Simulation summary

OPScSr [Pmc2_1], Cl atom occupying an O lattice site (ClO), 1 in 8; DFT (PBEsol); substitutional energy 3.38 eV
MnPd5S [P4/mmm], vanadium atom occupying a Mn lattice site, 1 in 4; DFT (PBEsol); substitutional energy 0.03 eV
AlB2-type tantalum diboride, Te atom occupying a B lattice site (TeB), 1 in 16; SG4; substitutional energy 10.57 eV
BiHInRb [R3m], Te atom occupying a Bi lattice site (TeBi), 1 in 8; r2SCAN meta-GGA (remark: doubtful); substitutional energy -0.42 eV